Computed values

Task: estimate the r²SCAN result for MnAu3Zn2 (space group #123).
Answer: ωp 7.59 eV, √⟨v_F²⟩ 11.1 ×10⁵ m/s, bulk resistivity × electron mean free path 9.95 ×10⁻¹⁶ Ω m², lowest Drude plasma frequency 6.88 eV, maximum Drude plasma frequency 7.92 eV and resistivity scaling figure of merit ρλ for the best axis 9.25 ×10⁻¹⁶ Ω m²

Q: What does r²SCAN give for La4CuAl3 (space group #123)?
A: The ωp is 3.40 eV, the √⟨v_F²⟩ is 4.57 ×10⁵ m/s, the bulk resistivity × electron mean free path is 22.2 ×10⁻¹⁶ Ω m², the lowest Drude plasma frequency is 3.31 eV, the maximum Drude plasma frequency is 3.58 eV and the resistivity scaling figure of merit ρλ for the best axis is 21.7 ×10⁻¹⁶ Ω m².

Task: estimate the r²SCAN result for Zr2FeRh (space group #123).
Answer: ωp 4.49 eV, √⟨v_F²⟩ 4.86 ×10⁵ m/s, bulk resistivity × electron mean free path 12.6 ×10⁻¹⁶ Ω m², lowest Drude plasma frequency 4.15 eV, maximum Drude plasma frequency 4.64 eV and resistivity scaling figure of merit ρλ for the best axis 11.4 ×10⁻¹⁶ Ω m²

Task: estimate the r²SCAN result for ordered Zr0.2Ti0.8Co (space group #123).
Answer: ωp 3.86 eV, √⟨v_F²⟩ 3.76 ×10⁵ m/s, bulk resistivity × electron mean free path 13.5 ×10⁻¹⁶ Ω m², lowest Drude plasma frequency 2.74 eV, maximum Drude plasma frequency 4.31 eV and resistivity scaling figure of merit ρλ for the best axis 11.0 ×10⁻¹⁶ Ω m²

Task: estimate the r²SCAN result for La3Zr2TaN6 (space group #12).
Answer: ωp 4.86 eV, √⟨v_F²⟩ 6.50 ×10⁵ m/s, bulk resistivity × electron mean free path 14.4 ×10⁻¹⁶ Ω m², lowest Drude plasma frequency 4.62 eV, maximum Drude plasma frequency 5.02 eV and resistivity scaling figure of merit ρλ for the best axis 13.6 ×10⁻¹⁶ Ω m²

Q: What does r²SCAN give for Cr2MnRuN (space group Amm2)?
A: The ωp is 2.90 eV, the √⟨v_F²⟩ is 2.60 ×10⁵ m/s, the bulk resistivity × electron mean free path is 16.2 ×10⁻¹⁶ Ω m², the lowest Drude plasma frequency is 2.28 eV, the maximum Drude plasma frequency is 3.37 eV and the resistivity scaling figure of merit ρλ for the best axis is 13.0 ×10⁻¹⁶ Ω m².

Task: estimate the r²SCAN result for La2GaGe3 (space group Pmm2).
Answer: ωp 3.97 eV, √⟨v_F²⟩ 5.40 ×10⁵ m/s, bulk resistivity × electron mean free path 18.0 ×10⁻¹⁶ Ω m², lowest Drude plasma frequency 3.25 eV, maximum Drude plasma frequency 4.63 eV and resistivity scaling figure of merit ρλ for the best axis 14.3 ×10⁻¹⁶ Ω m²

Task: estimate the r²SCAN result for Pd5AuZn6 (space group #65).
Answer: ωp 7.12 eV, √⟨v_F²⟩ 11.3 ×10⁵ m/s, bulk resistivity × electron mean free path 11.4 ×10⁻¹⁶ Ω m², lowest Drude plasma frequency 6.13 eV, maximum Drude plasma frequency 8.74 eV and resistivity scaling figure of merit ρλ for the best axis 7.98 ×10⁻¹⁶ Ω m²

Q: What does r²SCAN give for Sc3GeN (space group #127)?
A: The ωp is 3.03 eV, the √⟨v_F²⟩ is 3.22 ×10⁵ m/s, the bulk resistivity × electron mean free path is 18.5 ×10⁻¹⁶ Ω m², the lowest Drude plasma frequency is 2.97 eV, the maximum Drude plasma frequency is 3.14 eV and the resistivity scaling figure of merit ρλ for the best axis is 16.1 ×10⁻¹⁶ Ω m².

Q: What does r²SCAN give for Y3N2S (space group #194)?
A: The ωp is 3.56 eV, the √⟨v_F²⟩ is 6.55 ×10⁵ m/s, the bulk resistivity × electron mean free path is 25.5 ×10⁻¹⁶ Ω m², the lowest Drude plasma frequency is 0.90 eV, the maximum Drude plasma frequency is 4.32 eV and the resistivity scaling figure of merit ρλ for the best axis is 17.4 ×10⁻¹⁶ Ω m².

Task: estimate the r²SCAN result for Y2TiPt3Al4 (space group #115).
Answer: ωp 3.96 eV, √⟨v_F²⟩ 4.03 ×10⁵ m/s, bulk resistivity × electron mean free path 13.7 ×10⁻¹⁶ Ω m², lowest Drude plasma frequency 2.78 eV, maximum Drude plasma frequency 4.43 eV and resistivity scaling figure of merit ρλ for the best axis 11.4 ×10⁻¹⁶ Ω m²

Task: estimate the r²SCAN result for Pd8InGe2 (space group #12).
Answer: ωp 4.46 eV, √⟨v_F²⟩ 5.81 ×10⁵ m/s, bulk resistivity × electron mean free path 15.4 ×10⁻¹⁶ Ω m², lowest Drude plasma frequency 4.10 eV, maximum Drude plasma frequency 4.82 eV and resistivity scaling figure of merit ρλ for the best axis 13.1 ×10⁻¹⁶ Ω m²

Task: estimate the r²SCAN result for Pd5PtAg4 (space group #123).
Answer: ωp 5.90 eV, √⟨v_F²⟩ 6.24 ×10⁵ m/s, bulk resistivity × electron mean free path 10.3 ×10⁻¹⁶ Ω m², lowest Drude plasma frequency 4.88 eV, maximum Drude plasma frequency 6.35 eV and resistivity scaling figure of merit ρλ for the best axis 8.60 ×10⁻¹⁶ Ω m²

Q: What does r²SCAN give for YIr3P2 (space group C2/m)?
A: The ωp is 2.21 eV, the √⟨v_F²⟩ is 3.85 ×10⁵ m/s, the bulk resistivity × electron mean free path is 40.6 ×10⁻¹⁶ Ω m², the lowest Drude plasma frequency is 1.31 eV, the maximum Drude plasma frequency is 2.70 eV and the resistivity scaling figure of merit ρλ for the best axis is 25.8 ×10⁻¹⁶ Ω m².

Q: What does r²SCAN give for Ca4Ir8P7 (space group #11)?
A: The ωp is 2.29 eV, the √⟨v_F²⟩ is 2.81 ×10⁵ m/s, the bulk resistivity × electron mean free path is 29.1 ×10⁻¹⁶ Ω m², the lowest Drude plasma frequency is 1.33 eV, the maximum Drude plasma frequency is 3.13 eV and the resistivity scaling figure of merit ρλ for the best axis is 17.3 ×10⁻¹⁶ Ω m².

Task: estimate the r²SCAN result for SrRh6Sn3Si (space group #187).
Answer: ωp 3.00 eV, √⟨v_F²⟩ 3.13 ×10⁵ m/s, bulk resistivity × electron mean free path 20.6 ×10⁻¹⁶ Ω m², lowest Drude plasma frequency 2.92 eV, maximum Drude plasma frequency 3.04 eV and resistivity scaling figure of merit ρλ for the best axis 18.9 ×10⁻¹⁶ Ω m²

Task: estimate the r²SCAN result for Co2NiCu (space group #166).
Answer: ωp 7.01 eV, √⟨v_F²⟩ 4.98 ×10⁵ m/s, bulk resistivity × electron mean free path 6.39 ×10⁻¹⁶ Ω m², lowest Drude plasma frequency 6.06 eV, maximum Drude plasma frequency 7.44 eV and resistivity scaling figure of merit ρλ for the best axis 5.37 ×10⁻¹⁶ Ω m²

Task: estimate the r²SCAN result for Ti4MoMn5 (space group #123).
Answer: ωp 3.96 eV, √⟨v_F²⟩ 3.68 ×10⁵ m/s, bulk resistivity × electron mean free path 12.7 ×10⁻¹⁶ Ω m², lowest Drude plasma frequency 2.17 eV, maximum Drude plasma frequency 4.60 eV and resistivity scaling figure of merit ρλ for the best axis 9.28 ×10⁻¹⁶ Ω m²

Q: What does r²SCAN give for TiAg3Zn4 (space group P4/mmm)?
A: The ωp is 5.53 eV, the √⟨v_F²⟩ is 7.47 ×10⁵ m/s, the bulk resistivity × electron mean free path is 13.1 ×10⁻¹⁶ Ω m², the lowest Drude plasma frequency is 4.25 eV, the maximum Drude plasma frequency is 6.07 eV and the resistivity scaling figure of merit ρλ for the best axis is 11.1 ×10⁻¹⁶ Ω m².

Q: What does r²SCAN give for Ba2PdAl3 (space group P63/mmc)?
A: The ωp is 3.57 eV, the √⟨v_F²⟩ is 4.74 ×10⁵ m/s, the bulk resistivity × electron mean free path is 19.8 ×10⁻¹⁶ Ω m², the lowest Drude plasma frequency is 3.51 eV, the maximum Drude plasma frequency is 3.70 eV and the resistivity scaling figure of merit ρλ for the best axis is 17.9 ×10⁻¹⁶ Ω m².

Q: What does r²SCAN give for ScZr2As3 (space group #12)?
A: The ωp is 2.72 eV, the √⟨v_F²⟩ is 4.13 ×10⁵ m/s, the bulk resistivity × electron mean free path is 28.7 ×10⁻¹⁶ Ω m², the lowest Drude plasma frequency is 2.28 eV, the maximum Drude plasma frequency is 3.16 eV and the resistivity scaling figure of merit ρλ for the best axis is 22.1 ×10⁻¹⁶ Ω m².

Q: What does r²SCAN give for Y6C2AsS3 (space group C2/m)?
A: The ωp is 3.20 eV, the √⟨v_F²⟩ is 6.96 ×10⁵ m/s, the bulk resistivity × electron mean free path is 34.5 ×10⁻¹⁶ Ω m², the lowest Drude plasma frequency is 2.75 eV, the maximum Drude plasma frequency is 3.55 eV and the resistivity scaling figure of merit ρλ for the best axis is 28.5 ×10⁻¹⁶ Ω m².

Task: estimate the r²SCAN result for Ba2PdZn2 (space group C2/m).
Answer: ωp 2.84 eV, √⟨v_F²⟩ 3.94 ×10⁵ m/s, bulk resistivity × electron mean free path 25.5 ×10⁻¹⁶ Ω m², lowest Drude plasma frequency 2.53 eV, maximum Drude plasma frequency 3.16 eV and resistivity scaling figure of merit ρλ for the best axis 21.1 ×10⁻¹⁶ Ω m²

Task: estimate the r²SCAN result for PdAl2 (space group #225).
Answer: ωp 8.55 eV, √⟨v_F²⟩ 11.4 ×10⁵ m/s and bulk resistivity × electron mean free path 7.85 ×10⁻¹⁶ Ω m²